Sc6AsS4 [Cmcm, no. 63] was studied in r²SCAN, where its energy width ΔE of the hyperbolic window equals 0.00 eV and its avg. Im ε_inter for λ from 800 to 2500 nm equals 36.
Within r²SCAN, MgAuZn2 [Pmmn] is found to have an energy width ΔE of the hyperbolic window of 0.00 eV and an avg. Im ε_inter for λ from 800 to 2500 nm of 47.
Within r²SCAN, PdCu2Zn4 [I4/mmm, no. 139] is found to have an energy width ΔE of the hyperbolic window of 0.00 eV and an avg. Im ε_inter for λ from 800 to 2500 nm of 40.
Within r²SCAN, TiMoAuAl [Pmmm, no. 47] is found to have an energy width ΔE of the hyperbolic window of 0.00 eV and an avg. Im ε_inter for λ from 800 to 2500 nm of 41.
Within r²SCAN, Ag2GaSn [P2_1/m, no. 11] is found to have an energy width ΔE of the hyperbolic window of 0.00 eV and an avg. Im ε_inter for λ from 800 to 2500 nm of 53.
Within r²SCAN, V5Pt [C2/m, no. 12] is found to have an energy width ΔE of the hyperbolic window of 0.00 eV and an avg. Im ε_inter for λ from 800 to 2500 nm of 57.
Within r²SCAN, YCo2Ga2 [P4/nmm, no. 129] is found to have an energy width ΔE of the hyperbolic window of 0.00 eV and an avg. Im ε_inter for λ from 800 to 2500 nm of 45.
CaAu4Ga2Sn [R-3m, no. 166] was studied in r²SCAN, where its energy width ΔE of the hyperbolic window equals 0.09 eV and its avg. Im ε_inter for λ from 800 to 2500 nm equals 45.